Computed values

Cu3Ge in P63/mmc by r²SCAN => cell volume per atom 12 Å³ per atom